Task: estimate the DFT-r2SCAN result for SiGe (space group Cm).
Answer: a-axis lattice constant 20.38 Å, b-axis lattice constant 3.923 Å, lattice constant c 5.544 Å, D_calc 3.921 g/cc, average nearest-neighbor distance 2.386 Å and ∠(a, c) of the conventional cell 105.8 °

Task: estimate the DFT (LDA) result for Ru2PS2Br (space group P21) (ε_biax = +0.75% in the (001) plane).
Answer: a-axis lattice constant 5.745 Å, b-axis lattice constant 5.711 Å, lattice constant c 5.732 Å, D_calc 6.662 g/cc, average nearest-neighbor distance 2.256 Å and min. Br–1NN distance 2.464 Å